First-principles data

formula, space group, system, theory, calculated widest gap near the Fermi level [eV], calculated gap between filled and empty levels [eV]
cubic CsK3Cl4, Pm-3m, "neutral chlorine-site vacancy (next to 6 K), 32-atom host supercell", GGA-PBE, 3.697, 0.155